crystal	symmetry	system	theory	remark	magnetic moment [μB per atom]	expt.
CsCl-type NiAl	-	in the unit cell of AlCu	WC	-	0.00	-
rhombohedral SnMnSe₃	R3	uniaxial strain ∥ [0001]: -2%	WC	-	0.69	-
rhombohedral FeCdOS	R3m	-	PBE+U	-	0.99	-
pyrophanite (MnTiO3)	R-3	on the lattice of ZnTiO3	HSEsol	-	1.00	-
monoclinic PtCo₂Fe₃	P2/m	(001)-plane biaxial strain: +1.5%	revTPSS	-	2.04	-
Li2CdCrF7	Ima2	-	r2SCAN meta-GGA	-	0.27	-
RhCo2Ni	Pmm2	+2.4% uniaxial strain along [010]	DFT-LDA	-	1.18	-
PdNi	C2/m	-	optB88-vdW	-	0.50	-
monoclinic NbFeSe₄	P2/m	at 3 GPa	DFT-LDA	-	0.13	-
orthorhombic Cr₃SrO₇	Pmmn	-	PBE+U	-	0.55	-
MnFe2Pt4Ni5	Pmm2	+2% biaxial strain in the (100) plane	DFT-LDA	-	1.14	-
monoclinic Cu₂Mg₅O₇	C2/m	-	r2SCAN meta-GGA	-	0.14	-
cubic FeInCs₂F₆	Fm3̄m	-	r2SCAN meta-GGA	-	0.00	-
Na3V6O13	C2/m	-	r2SCAN meta-GGA	-	0.32	-
hexagonal CrAg₈O₆	P6₃cm	-	r2SCAN meta-GGA	-	0.10	-
hexagonal ordered MnS₀.₅Se₀.₅	P6̄m2	at 5 GPa	DFT (PBE)	-	0.00	-
tetragonal TaTiO₄	I4̄m2	+2% strain along [100], no Poisson relaxation	revPBE	-	0.13	-
hexagonal ordered FeSn₀.₅Si₀.₅	P6̄m2	in the unit cell of Fe₂SnGe	DFT (PBEsol)	-	0.72	-
LiCoF4	I41/amd	-	r2SCAN meta-GGA	-	0.67	-
rhombohedral NiFeBa₃O₆	R3̄c	-	r2SCAN meta-GGA	-	0.36	-
HfVO4	P21/c	+1.6% uniaxial strain along [010]	DFT (PBEsol)	-	0.17	-
trigonal ReMoW₂Se₈	P3m1	uniaxial strain ∥ [11̄00]: -1%	PBE+D3(BJ)	-	0.01	-
cubic CrNaCs₂F₆	Fm3̄m	-	PBE+U	-	0.30	-
hcp cobalt	-	(0001)-plane biaxial strain: -3%	r2SCAN meta-GGA	-	1.78	unstrained Co (hcp, P63/mmc): saturation moment per atom 1.715 μB (0 K)
tetragonal VFeSr₂O₆	P4/mmm	-	DFT (PBEsol)	-	0.30	-
orthorhombic NiScSi₃	Cmmm	-	DFT (PBE)	-	0.00	-
cubic AgTi	Pm3̄m	-	DFT (PBE)	-	0.53	-
rhombohedral Fe₂BiAlO₆	R3	uniaxial strain ∥ [0001]: +0.75%	DFT (PBEsol)	-	0.00	-
orthorhombic NiPtFeMn	Pmm2	(001)-plane biaxial strain: -0.5%	DFT-LDA	-	0.00	-
tetragonal Ni₃Pd₃FeMn	P4mm	-1.5% (001) biaxial strain, out-of-plane dimension fixed	DFT (PBE)	-	1.18	-
tetragonal Mn₂Al₂Ca₄O₁₁	P4/mmm	-	DFT (PBEsol)	not the ground state	0.32	-
tetragonal Ni₂Co₃Mn₃	P4mm	-	rSCAN	-	2.15	-